Relaxed structures from a DFT study of CoH(PF3)4 adsorbed on Co/Si-terminated CoSi(100) precovered with 5.1 P per nm²

They can include metastable forms and reference structures, such as a clean host or a free molecule. Learned potentials proposed many of the starting structures, and made any amorphous part.

A slab (Co64P8Si64), relaxed in rev-vdW-DF2 with the first 64 atoms held:
136
Lattice="12.4992 0 0 0 12.4992 0 0 0 22.5" pbc="T T F"
Co 0 2.219 6
Co 6.25 2.219 6
Co 3.125 5.344 6
Co 9.374 5.344 6
Co 0 8.469 6
Co 6.25 8.469 6
Co 3.125 11.594 6
Co 9.374 11.594 6
Si 0.983 0 6.055
Si 7.232 0 6.055
Si 4.107 3.125 6.055
Si 10.357 3.125 6.055
Si 0.983 6.25 6.055
Si 7.232 6.25 6.055
Si 4.107 9.374 6.055
Si 10.357 9.374 6.055
Si 4.687 0.58 6.874
Si 10.937 0.58 6.874
Co 2.468 1.562 6.929
Co 8.718 1.562 6.929
Si 1.562 3.704 6.874
Si 7.812 3.704 6.874
Co 5.593 4.687 6.929
Co 11.842 4.687 6.929
Si 4.687 6.829 6.874
Si 10.937 6.829 6.874
Co 2.468 7.812 6.929
Co 8.718 7.812 6.929
Si 1.562 9.954 6.874
Si 7.812 9.954 6.874
Co 5.593 10.937 6.929
Co 11.842 10.937 6.929
Co 4.687 2.468 8.21
Co 10.937 2.468 8.21
Co 1.562 5.593 8.21
Co 7.812 5.593 8.21
Co 4.687 8.718 8.21
Co 10.937 8.718 8.21
Co 1.562 11.842 8.21
Co 7.812 11.842 8.21
Si 0.58 1.562 8.264
Si 6.829 1.562 8.264
Si 3.704 4.687 8.264
Si 9.954 4.687 8.264
Si 0.58 7.812 8.264
Si 6.829 7.812 8.264
Si 3.704 10.937 8.264
Si 9.954 10.937 8.264
Co 5.344 0 9.139
Co 11.594 0 9.139
Si 3.125 0.983 9.084
Si 9.374 0.983 9.084
Co 2.219 3.125 9.139
Co 8.469 3.125 9.139
Si 0 4.107 9.084
Si 6.25 4.107 9.084
Co 5.344 6.25 9.139
Co 11.594 6.25 9.139
Si 3.125 7.232 9.084
Si 9.374 7.232 9.084
Co 2.219 9.374 9.139
Co 8.469 9.374 9.139
Si 0 10.357 9.084
Si 6.25 10.357 9.084
Co 0.003 2.205 10.418
Co 6.252 2.205 10.419
Co 3.128 5.33 10.418
Co 9.377 5.33 10.418
Co 0.003 8.455 10.418
Co 6.253 8.455 10.418
Co 3.127 11.58 10.418
Co 9.377 11.58 10.418
Si 4.12 3.116 10.466
Si 10.37 3.116 10.466
Si 0.995 6.241 10.466
Si 7.245 6.241 10.466
Si 4.12 9.366 10.466
Si 10.37 9.366 10.466
Si 0.995 12.49 10.466
Si 7.245 12.49 10.466
Si 4.65 0.575 11.324
Si 10.899 0.575 11.324
Co 2.481 1.566 11.311
Co 8.73 1.566 11.311
Si 1.525 3.699 11.324
Si 7.775 3.699 11.324
Co 5.606 4.691 11.311
Co 11.856 4.691 11.311
Si 4.65 6.824 11.323
Si 10.9 6.824 11.324
Co 2.481 7.816 11.311
Co 8.731 7.816 11.311
Si 1.525 9.949 11.323
Si 7.775 9.949 11.324
Co 5.606 10.94 11.31
Co 11.855 10.94 11.311
Co 4.709 2.486 12.626
Co 10.959 2.486 12.625
Co 1.584 5.611 12.625
Co 7.834 5.611 12.625
Co 4.709 8.736 12.625
Co 10.959 8.736 12.625
Co 1.584 11.861 12.625
Co 7.833 11.86 12.625
Si 0.605 1.481 12.661
Si 6.854 1.481 12.661
Si 3.73 4.606 12.661
Si 9.98 4.606 12.661
Si 0.605 7.731 12.661
Si 6.855 7.731 12.66
Si 3.73 10.856 12.66
Si 9.979 10.855 12.661
Co 5.206 0.063 13.507
Co 11.456 0.064 13.507
Co 2.082 3.188 13.507
Co 8.332 3.189 13.507
Co 5.207 6.315 13.507
Co 11.456 6.313 13.507
Co 2.082 9.439 13.507
Co 8.331 9.438 13.507
Si 3.093 1.204 13.587
Si 9.343 1.204 13.587
Si 6.218 4.33 13.587
Si 12.468 4.329 13.587
Si 3.093 7.455 13.587
Si 9.343 7.454 13.587
Si 6.218 10.578 13.586
Si 12.467 10.579 13.587
P 6.173 2.368 14.66
P 12.422 2.366 14.66
P 3.047 5.491 14.66
P 9.296 5.49 14.66
P 6.171 8.614 14.66
P 12.421 8.615 14.66
P 3.046 11.739 14.659
P 9.296 11.74 14.66

A slab (Co64P8Si64), relaxed in rev-vdW-DF2 with the first 64 atoms held:
136
Lattice="12.4992 0 0 0 12.4992 0 0 0 22.5" pbc="T T F"
Co 0 2.219 6
Co 6.25 2.219 6
Co 3.125 5.344 6
Co 9.374 5.344 6
Co 0 8.469 6
Co 6.25 8.469 6
Co 3.125 11.594 6
Co 9.374 11.594 6
Si 0.983 0 6.055
Si 7.232 0 6.055
Si 4.107 3.125 6.055
Si 10.357 3.125 6.055
Si 0.983 6.25 6.055
Si 7.232 6.25 6.055
Si 4.107 9.374 6.055
Si 10.357 9.374 6.055
Si 4.687 0.58 6.874
Si 10.937 0.58 6.874
Co 2.468 1.562 6.929
Co 8.718 1.562 6.929
Si 1.562 3.704 6.874
Si 7.812 3.704 6.874
Co 5.593 4.687 6.929
Co 11.842 4.687 6.929
Si 4.687 6.829 6.874
Si 10.937 6.829 6.874
Co 2.468 7.812 6.929
Co 8.718 7.812 6.929
Si 1.562 9.954 6.874
Si 7.812 9.954 6.874
Co 5.593 10.937 6.929
Co 11.842 10.937 6.929
Co 4.687 2.468 8.21
Co 10.937 2.468 8.21
Co 1.562 5.593 8.21
Co 7.812 5.593 8.21
Co 4.687 8.718 8.21
Co 10.937 8.718 8.21
Co 1.562 11.842 8.21
Co 7.812 11.842 8.21
Si 0.58 1.562 8.264
Si 6.829 1.562 8.264
Si 3.704 4.687 8.264
Si 9.954 4.687 8.264
Si 0.58 7.812 8.264
Si 6.829 7.812 8.264
Si 3.704 10.937 8.264
Si 9.954 10.937 8.264
Co 5.344 0 9.139
Co 11.594 0 9.139
Si 3.125 0.983 9.084
Si 9.374 0.983 9.084
Co 2.219 3.125 9.139
Co 8.469 3.125 9.139
Si 0 4.107 9.084
Si 6.25 4.107 9.084
Co 5.344 6.25 9.139
Co 11.594 6.25 9.139
Si 3.125 7.232 9.084
Si 9.374 7.232 9.084
Co 2.219 9.374 9.139
Co 8.469 9.374 9.139
Si 0 10.357 9.084
Si 6.25 10.357 9.084
Si 0.992 0.001 10.429
Co 0.007 2.207 10.419
Co 6.265 2.209 10.418
Co 3.13 5.347 10.426
Co 9.377 5.313 10.421
Co 12.498 8.437 10.424
Co 6.228 8.458 10.43
Si 10.355 9.351 10.449
Co 3.135 11.592 10.417
Co 9.378 11.58 10.425
Si 4.124 3.125 10.464
Si 10.377 3.101 10.472
Si 1 6.228 10.472
Si 7.24 6.236 10.464
Si 4.107 9.403 10.505
Si 7.247 12.486 10.474
Si 4.672 0.591 11.309
Si 10.928 0.552 11.34
Co 2.505 1.554 11.288
Co 8.766 1.554 11.318
Si 1.546 3.681 11.329
Si 7.78 3.701 11.319
Co 5.6 4.703 11.307
Co 11.866 4.681 11.335
Si 4.644 6.846 11.341
Si 10.897 6.806 11.309
Co 8.716 7.803 11.3
Si 7.752 9.946 11.327
Si 1.534 9.953 11.297
Co 11.829 10.921 11.303
Co 5.592 10.959 11.328
Co 2.481 7.839 11.35
Si 0.636 1.491 12.622
Si 6.894 1.513 12.626
Co 4.71 2.501 12.608
Co 1.601 5.56 12.643
Co 7.822 5.606 12.628
Si 0.608 7.689 12.635
Si 6.825 7.729 12.649
Co 10.88 8.705 12.626
Co 1.606 11.866 12.551
Co 7.851 11.86 12.636
Co 10.985 2.434 12.652
Si 3.724 4.589 12.688
Si 9.985 4.582 12.652
Co 4.675 8.796 12.681
Si 9.933 10.838 12.658
Si 3.729 11.001 12.867
Si 12.34 10.298 13.446
Co 5.27 0.153 13.504
Co 2.111 3.052 13.507
Co 8.339 3.194 13.509
Co 5.207 6.314 13.51
Co 11.48 6.305 13.509
Co 8.288 9.395 13.503
Si 3.145 0.991 13.559
Si 9.361 1.215 13.606
Si 6.202 4.305 13.576
Si 12.485 4.299 13.597
Si 9.281 7.4 13.582
Si 3.084 7.511 13.617
Co 1.989 9.516 13.555
Si 6.195 10.624 13.624
Co 11.665 12.457 13.59
P 6.17 2.314 14.64
P 12.194 8.273 14.644
P 0 2.333 14.67
P 9.296 5.437 14.662
P 3.086 5.563 14.679
P 6.184 8.633 14.661
P 1.238 11.555 14.725
P 9.441 11.785 14.687

A slab (Co64P8Si64), relaxed in rev-vdW-DF2 with the first 64 atoms held:
136
Lattice="12.4992 0 0 0 12.4992 0 0 0 22.5" pbc="T T F"
Co 0 2.219 6
Co 6.25 2.219 6
Co 3.125 5.344 6
Co 9.374 5.344 6
Co 0 8.469 6
Co 6.25 8.469 6
Co 3.125 11.594 6
Co 9.374 11.594 6
Si 0.983 0 6.055
Si 7.232 0 6.055
Si 4.107 3.125 6.055
Si 10.357 3.125 6.055
Si 0.983 6.25 6.055
Si 7.232 6.25 6.055
Si 4.107 9.374 6.055
Si 10.357 9.374 6.055
Si 4.687 0.58 6.874
Si 10.937 0.58 6.874
Co 2.468 1.562 6.929
Co 8.718 1.562 6.929
Si 1.562 3.704 6.874
Si 7.812 3.704 6.874
Co 5.593 4.687 6.929
Co 11.842 4.687 6.929
Si 4.687 6.829 6.874
Si 10.937 6.829 6.874
Co 2.468 7.812 6.929
Co 8.718 7.812 6.929
Si 1.562 9.954 6.874
Si 7.812 9.954 6.874
Co 5.593 10.937 6.929
Co 11.842 10.937 6.929
Co 4.687 2.468 8.21
Co 10.937 2.468 8.21
Co 1.562 5.593 8.21
Co 7.812 5.593 8.21
Co 4.687 8.718 8.21
Co 10.937 8.718 8.21
Co 1.562 11.842 8.21
Co 7.812 11.842 8.21
Si 0.58 1.562 8.264
Si 6.829 1.562 8.264
Si 3.704 4.687 8.264
Si 9.954 4.687 8.264
Si 0.58 7.812 8.264
Si 6.829 7.812 8.264
Si 3.704 10.937 8.264
Si 9.954 10.937 8.264
Co 5.344 0 9.139
Co 11.594 0 9.139
Si 3.125 0.983 9.084
Si 9.374 0.983 9.084
Co 2.219 3.125 9.139
Co 8.469 3.125 9.139
Si 0 4.107 9.084
Si 6.25 4.107 9.084
Co 5.344 6.25 9.139
Co 11.594 6.25 9.139
Si 3.125 7.232 9.084
Si 9.374 7.232 9.084
Co 2.219 9.374 9.139
Co 8.469 9.374 9.139
Si 0 10.357 9.084
Si 6.25 10.357 9.084
Co 0.012 2.206 10.424
Co 6.24 2.21 10.439
Co 3.14 5.323 10.428
Co 9.387 5.328 10.417
Co -0.001 8.429 10.412
Co 6.236 8.473 10.431
Co 3.129 11.589 10.414
Co 9.367 11.579 10.419
Si 0.981 12.479 10.435
Si 4.118 3.117 10.49
Si 10.38 3.114 10.468
Si 1.007 6.213 10.462
Si 7.248 6.25 10.459
Si 4.108 9.398 10.499
Si 10.364 9.356 10.457
Si 7.239 12.49 10.472
Si 4.664 0.615 11.316
Si 10.897 0.566 11.318
Co 2.482 1.552 11.296
Co 8.745 1.571 11.31
Si 1.555 3.675 11.334
Si 7.79 3.717 11.316
Co 5.613 4.692 11.32
Co 11.884 4.677 11.323
Si 4.662 6.843 11.329
Si 10.901 6.821 11.318
Co 2.5 7.791 11.299
Co 8.726 7.823 11.302
Si 1.517 9.915 11.296
Si 7.754 9.964 11.33
Co 11.836 10.925 11.288
Co 5.561 10.981 11.361
Si 6.889 1.503 12.641
Co 10.996 2.477 12.636
Si 10.019 4.626 12.646
Co 1.615 5.543 12.649
Co 7.868 5.641 12.613
Si 0.612 7.686 12.605
Co 10.947 8.732 12.62
Si 9.963 10.841 12.649
Co 1.512 11.812 12.561
Co 7.808 11.868 12.645
Si 0.583 1.446 12.66
Co 4.763 2.542 12.749
Si 3.759 4.643 12.689
Si 6.852 7.76 12.653
Co 4.69 8.776 12.667
Si 3.657 10.893 12.832
Si 2.988 0.749 13.371
Co 11.437 0.001 13.489
Co 8.41 3.221 13.495
Co 5.227 6.344 13.521
Co 11.487 6.33 13.507
Co 2.002 9.373 13.477
Co 8.314 9.449 13.513
Co 5.183 0.163 13.551
Si 9.37 1.206 13.588
Co 2.237 3.018 13.571
Si 12.485 4.34 13.61
Si 6.277 4.393 13.579
Si 3.093 7.447 13.578
Si 9.332 7.46 13.583
Si 12.45 10.51 13.59
Si 6.161 10.628 13.637
P 12.393 8.492 14.62
P 0.06 2.411 14.683
P 6.435 2.447 14.699
P 3.072 5.527 14.697
P 9.333 5.488 14.656
P 6.198 8.632 14.667
P 9.284 11.734 14.653
P 3.942 2.053 14.871

A slab (Co65F12HP12Si64), relaxed in rev-vdW-DF2 with the first 64 atoms held:
154
Lattice="12.4992 0 0 0 12.4992 0 0 0 27.5" pbc="T T F"
Co 0 2.219 6
Co 6.25 2.219 6
Co 3.125 5.344 6
Co 9.374 5.344 6
Co 0 8.469 6
Co 6.25 8.469 6
Co 3.125 11.594 6
Co 9.374 11.594 6
Si 0.983 0 6.055
Si 7.232 0 6.055
Si 4.107 3.125 6.055
Si 10.357 3.125 6.055
Si 0.983 6.25 6.055
Si 7.232 6.25 6.055
Si 4.107 9.374 6.055
Si 10.357 9.374 6.055
Si 4.687 0.58 6.874
Si 10.937 0.58 6.874
Co 2.468 1.562 6.929
Co 8.718 1.562 6.929
Si 1.562 3.704 6.874
Si 7.812 3.704 6.874
Co 5.593 4.687 6.929
Co 11.842 4.687 6.929
Si 4.687 6.829 6.874
Si 10.937 6.829 6.874
Co 2.468 7.812 6.929
Co 8.718 7.812 6.929
Si 1.562 9.954 6.874
Si 7.812 9.954 6.874
Co 5.593 10.937 6.929
Co 11.842 10.937 6.929
Co 4.687 2.468 8.21
Co 10.937 2.468 8.21
Co 1.562 5.593 8.21
Co 7.812 5.593 8.21
Co 4.687 8.718 8.21
Co 10.937 8.718 8.21
Co 1.562 11.842 8.21
Co 7.812 11.842 8.21
Si 0.58 1.562 8.264
Si 6.829 1.562 8.264
Si 3.704 4.687 8.264
Si 9.954 4.687 8.264
Si 0.58 7.812 8.264
Si 6.829 7.812 8.264
Si 3.704 10.937 8.264
Si 9.954 10.937 8.264
Co 5.344 0 9.138
Co 11.594 0 9.138
Si 3.125 0.983 9.084
Si 9.374 0.983 9.084
Co 2.219 3.125 9.138
Co 8.469 3.125 9.138
Si 0 4.107 9.084
Si 6.25 4.107 9.084
Co 5.344 6.25 9.138
Co 11.594 6.25 9.138
Si 3.125 7.232 9.084
Si 9.374 7.232 9.084
Co 2.219 9.374 9.138
Co 8.469 9.374 9.138
Si 0 10.357 9.084
Si 6.25 10.357 9.084
Co 0.002 2.204 10.418
Co 6.253 2.204 10.417
Co 3.127 5.329 10.416
Co 9.376 5.329 10.419
Co 0.002 8.455 10.418
Co 6.252 8.454 10.418
Co 3.127 11.579 10.419
Co 9.377 11.579 10.418
Si 4.121 3.113 10.463
Si 10.37 3.115 10.467
Si 0.994 6.241 10.464
Si 7.245 6.24 10.467
Si 4.12 9.365 10.466
Si 10.369 9.365 10.466
Si 0.995 12.489 10.467
Si 7.245 12.489 10.465
Si 4.649 0.573 11.324
Si 10.899 0.574 11.324
Co 2.479 1.565 11.312
Co 8.732 1.565 11.309
Si 1.523 3.698 11.322
Si 7.775 3.699 11.324
Co 5.609 4.689 11.308
Co 11.853 4.689 11.31
Si 4.649 6.824 11.322
Si 10.899 6.823 11.324
Co 2.481 7.815 11.31
Co 8.73 7.814 11.311
Si 1.525 9.949 11.324
Si 7.774 9.948 11.324
Co 5.604 10.94 11.311
Co 11.856 10.939 11.31
Co 4.708 2.484 12.622
Co 10.959 2.485 12.628
Si 3.731 4.601 12.644
Co 1.58 5.61 12.62
Co 7.832 5.609 12.63
Co 4.71 8.735 12.626
Co 10.958 8.735 12.626
Co 1.584 11.859 12.629
Co 7.834 11.859 12.624
Si 0.604 1.479 12.662
Si 6.855 1.479 12.653
Si 9.978 4.604 12.662
Si 0.604 7.73 12.658
Si 6.853 7.728 12.661
Si 3.728 10.855 12.664
Si 9.979 10.854 12.659
Co 5.209 0.065 13.507
Co 11.454 0.059 13.505
Co 2.085 3.191 13.504
Co 8.329 3.184 13.505
Co 5.202 6.308 13.505
Co 11.457 6.312 13.506
Co 2.079 9.434 13.506
Co 8.331 9.436 13.505
Si 3.094 1.205 13.593
Si 9.342 1.2 13.589
Si 6.215 4.321 13.592
Si 12.466 4.327 13.59
Si 3.095 7.454 13.587
Si 9.342 7.451 13.591
Si 6.218 10.578 13.588
Si 12.466 10.572 13.589
P 3.028 5.474 14.633
P 6.164 2.346 14.653
P 12.427 2.365 14.664
P 9.297 5.487 14.664
P 6.17 8.613 14.659
P 12.419 8.606 14.662
P 3.049 11.741 14.665
P 9.293 11.733 14.66
H 4.143 5.54 17.017
F 3.746 2.73 17.142
F 3.739 8.347 17.16
F 6.812 4.39 17.266
F 6.852 6.754 17.412
F 1.69 3.846 17.527
F 1.692 7.2 17.495
P 3.136 3.774 18.158
P 6.193 5.532 18.165
P 3.123 7.287 18.157
Co 4.159 5.535 18.515
F 2.807 2.769 19.333
F 2.757 8.28 19.332
F 7.221 5.442 19.364
P 4.157 5.536 20.59
F 2.779 5.54 21.349
F 4.838 4.344 21.355
F 4.844 6.725 21.355

A slab (Co65F12HP12Si64), relaxed in rev-vdW-DF2 with the first 64 atoms held:
154
Lattice="12.4992 0 0 0 12.4992 0 0 0 27.5" pbc="T T F"
Co 0 2.219 6
Co 6.25 2.219 6
Co 3.125 5.344 6
Co 9.374 5.344 6
Co 0 8.469 6
Co 6.25 8.469 6
Co 3.125 11.594 6
Co 9.374 11.594 6
Si 0.983 0 6.055
Si 7.232 0 6.055
Si 4.107 3.125 6.055
Si 10.357 3.125 6.055
Si 0.983 6.25 6.055
Si 7.232 6.25 6.055
Si 4.107 9.374 6.055
Si 10.357 9.374 6.055
Si 4.687 0.58 6.874
Si 10.937 0.58 6.874
Co 2.468 1.562 6.929
Co 8.718 1.562 6.929
Si 1.562 3.704 6.874
Si 7.812 3.704 6.874
Co 5.593 4.687 6.929
Co 11.842 4.687 6.929
Si 4.687 6.829 6.874
Si 10.937 6.829 6.874
Co 2.468 7.812 6.929
Co 8.718 7.812 6.929
Si 1.562 9.954 6.874
Si 7.812 9.954 6.874
Co 5.593 10.937 6.929
Co 11.842 10.937 6.929
Co 4.687 2.468 8.21
Co 10.937 2.468 8.21
Co 1.562 5.593 8.21
Co 7.812 5.593 8.21
Co 4.687 8.718 8.21
Co 10.937 8.718 8.21
Co 1.562 11.842 8.21
Co 7.812 11.842 8.21
Si 0.58 1.562 8.264
Si 6.829 1.562 8.264
Si 3.704 4.687 8.264
Si 9.954 4.687 8.264
Si 0.58 7.812 8.264
Si 6.829 7.812 8.264
Si 3.704 10.937 8.264
Si 9.954 10.937 8.264
Co 5.344 0 9.138
Co 11.594 0 9.138
Si 3.125 0.983 9.084
Si 9.374 0.983 9.084
Co 2.219 3.125 9.138
Co 8.469 3.125 9.138
Si 0 4.107 9.084
Si 6.25 4.107 9.084
Co 5.344 6.25 9.138
Co 11.594 6.25 9.138
Si 3.125 7.232 9.084
Si 9.374 7.232 9.084
Co 2.219 9.374 9.138
Co 8.469 9.374 9.138
Si 0 10.357 9.084
Si 6.25 10.357 9.084
Co 0.003 2.205 10.418
Co 6.252 2.205 10.418
Co 3.128 5.329 10.418
Co 9.376 5.33 10.419
Co 0.003 8.454 10.417
Co 6.252 8.454 10.418
Co 3.127 11.579 10.419
Co 9.376 11.579 10.416
Si 4.12 3.115 10.466
Si 10.37 3.116 10.466
Si 0.996 6.239 10.465
Si 7.245 6.24 10.467
Si 4.12 9.364 10.467
Si 10.37 9.363 10.463
Si 0.996 12.489 10.467
Si 7.244 12.491 10.464
Si 4.649 0.574 11.324
Si 10.899 0.574 11.322
Co 2.481 1.564 11.311
Co 8.73 1.565 11.309
Si 1.524 3.698 11.323
Si 7.774 3.699 11.324
Co 5.606 4.689 11.31
Co 11.854 4.69 11.311
Si 4.65 6.823 11.324
Si 10.898 6.823 11.324
Co 2.483 7.814 11.309
Co 8.729 7.814 11.312
Si 1.526 9.948 11.324
Si 7.772 9.948 11.322
Co 5.604 10.939 11.311
Co 11.858 10.939 11.309
Co 4.708 2.486 12.625
Co 10.959 2.486 12.625
Co 1.585 5.61 12.624
Co 7.834 5.61 12.629
Co 4.71 8.734 12.628
Co 10.958 8.734 12.622
Si 9.981 10.851 12.645
Co 1.583 11.858 12.63
Co 7.83 11.86 12.62
Si 0.604 1.478 12.66
Si 6.853 1.481 12.658
Si 3.729 4.604 12.659
Si 9.978 4.606 12.663
Si 0.606 7.729 12.653
Si 6.853 7.729 12.662
Si 3.728 10.854 12.662
Co 5.207 0.063 13.506
Co 11.452 0.059 13.506
Co 2.082 3.187 13.505
Co 8.329 3.185 13.506
Co 5.205 6.308 13.505
Co 11.459 6.315 13.507
Co 2.079 9.434 13.505
Co 8.335 9.441 13.504
Si 3.093 1.202 13.591
Si 9.344 1.204 13.586
Si 6.216 4.323 13.589
Si 12.467 4.328 13.588
Si 3.093 7.449 13.589
Si 9.343 7.454 13.593
Si 6.217 10.577 13.59
Si 12.465 10.571 13.592
P 9.279 11.725 14.634
P 6.169 2.356 14.661
P 12.42 2.363 14.657
P 3.043 5.484 14.66
P 9.298 5.49 14.665
P 6.178 8.615 14.665
P 12.415 8.596 14.653
P 3.049 11.737 14.664
H 10.424 11.847 17.015
F 10.024 2.156 17.154
F 10.024 9.032 17.16
F 0.585 10.69 17.244
F 0.646 0.552 17.408
F 7.979 1.007 17.491
F 7.97 10.15 17.55
P 9.411 1.097 18.153
P 9.42 10.083 18.173
P 12.479 11.83 18.155
Co 10.447 11.845 18.514
F 9.044 2.09 19.326
F 1.012 11.722 19.348
F 9.097 9.086 19.356
P 10.457 11.86 20.588
F 11.152 0.554 21.34
F 11.14 10.673 21.358
F 9.084 11.874 21.357

A slab (Co65F12HP12Si64), relaxed in rev-vdW-DF2 with the first 64 atoms held:
154
Lattice="12.4992 0 0 0 12.4992 0 0 0 27.5" pbc="T T F"
Co 0 2.219 6
Co 6.25 2.219 6
Co 3.125 5.344 6
Co 9.374 5.344 6
Co 0 8.469 6
Co 6.25 8.469 6
Co 3.125 11.594 6
Co 9.374 11.594 6
Si 0.983 0 6.055
Si 7.232 0 6.055
Si 4.107 3.125 6.055
Si 10.357 3.125 6.055
Si 0.983 6.25 6.055
Si 7.232 6.25 6.055
Si 4.107 9.374 6.055
Si 10.357 9.374 6.055
Si 4.687 0.58 6.874
Si 10.937 0.58 6.874
Co 2.468 1.562 6.929
Co 8.718 1.562 6.929
Si 1.562 3.704 6.874
Si 7.812 3.704 6.874
Co 5.593 4.687 6.929
Co 11.842 4.687 6.929
Si 4.687 6.829 6.874
Si 10.937 6.829 6.874
Co 2.468 7.812 6.929
Co 8.718 7.812 6.929
Si 1.562 9.954 6.874
Si 7.812 9.954 6.874
Co 5.593 10.937 6.929
Co 11.842 10.937 6.929
Co 4.687 2.468 8.21
Co 10.937 2.468 8.21
Co 1.562 5.593 8.21
Co 7.812 5.593 8.21
Co 4.687 8.718 8.21
Co 10.937 8.718 8.21
Co 1.562 11.842 8.21
Co 7.812 11.842 8.21
Si 0.58 1.562 8.264
Si 6.829 1.562 8.264
Si 3.704 4.687 8.264
Si 9.954 4.687 8.264
Si 0.58 7.812 8.264
Si 6.829 7.812 8.264
Si 3.704 10.937 8.264
Si 9.954 10.937 8.264
Co 5.344 0 9.138
Co 11.594 0 9.138
Si 3.125 0.983 9.084
Si 9.374 0.983 9.084
Co 2.219 3.125 9.138
Co 8.469 3.125 9.138
Si 0 4.107 9.084
Si 6.25 4.107 9.084
Co 5.344 6.25 9.138
Co 11.594 6.25 9.138
Si 3.125 7.232 9.084
Si 9.374 7.232 9.084
Co 2.219 9.374 9.138
Co 8.469 9.374 9.138
Si 0 10.357 9.084
Si 6.25 10.357 9.084
Co 0.003 2.204 10.418
Co 6.251 2.205 10.419
Co 3.127 5.329 10.418
Co 9.378 5.329 10.417
Co 0.002 8.454 10.419
Co 6.251 8.454 10.416
Co 3.127 11.58 10.418
Co 9.377 11.579 10.418
Si 4.12 3.115 10.467
Si 10.37 3.114 10.465
Si 0.995 6.24 10.467
Si 7.245 6.238 10.463
Si 4.119 9.366 10.464
Si 10.37 9.364 10.467
Si 0.995 12.489 10.466
Si 7.245 12.49 10.466
Si 4.649 0.574 11.324
Si 10.899 0.573 11.324
Co 2.481 1.564 11.31
Co 8.729 1.565 11.311
Si 1.525 3.698 11.324
Si 7.773 3.698 11.324
Co 5.604 4.689 11.312
Co 11.857 4.689 11.309
Si 4.647 6.823 11.322
Si 10.9 6.824 11.324
Co 2.479 7.814 11.31
Co 8.733 7.814 11.308
Si 1.524 9.948 11.324
Si 7.774 9.948 11.322
Co 5.606 10.94 11.31
Co 11.855 10.938 11.312
Co 4.709 2.484 12.629
Co 10.959 2.485 12.624
Co 1.584 5.609 12.627
Co 7.832 5.609 12.621
Si 6.856 7.725 12.643
Co 4.705 8.735 12.62
Co 10.957 8.733 12.63
Co 1.583 11.86 12.626
Co 7.834 11.86 12.626
Si 0.604 1.479 12.659
Si 6.853 1.481 12.664
Si 3.728 4.604 12.662
Si 9.98 4.604 12.652
Si 0.603 7.728 12.662
Si 3.728 10.855 12.659
Si 9.978 10.852 12.661
Co 5.203 0.059 13.507
Co 11.456 0.062 13.505
Co 2.08 3.183 13.505
Co 8.334 3.19 13.507
Co 5.209 6.316 13.503
Co 11.453 6.309 13.505
Co 2.082 9.437 13.506
Co 8.326 9.432 13.506
Si 3.092 1.198 13.589
Si 9.343 1.204 13.588
Si 6.218 4.33 13.592
Si 12.467 4.324 13.589
Si 9.34 7.445 13.592
Si 3.091 7.451 13.59
Si 6.219 10.578 13.587
Si 12.467 10.576 13.591
P 6.152 8.597 14.633
P 6.174 2.366 14.666
P 12.418 2.359 14.66
P 3.051 5.488 14.664
P 9.287 5.469 14.652
P 12.421 8.611 14.664
P 3.044 11.731 14.662
P 9.296 11.739 14.659
H 7.242 8.621 17.019
F 6.841 5.811 17.135
F 6.847 11.426 17.169
F 9.92 7.455 17.295
F 9.941 9.82 17.386
F 4.788 6.934 17.515
F 4.796 10.289 17.505
P 6.231 6.855 18.152
P 9.292 8.612 18.168
P 6.229 10.368 18.165
Co 7.258 8.611 18.517
F 5.892 5.848 19.322
F 5.869 11.36 19.342
F 10.32 8.556 19.369
P 7.254 8.603 20.593
F 7.936 7.408 21.354
F 5.877 8.603 21.351
F 7.94 9.789 21.363
